rev-vdW-DF2+U predicts that orthorhombic SrEuAg2Cu2Ge4 [C222, #21] (remark: doubtful: it includes the strain energy of another functional's geometry) has an E_mix (ref. SrAgCuGe2 and EuAgCuGe2, both I-4m2) of -0.872 meV/atom.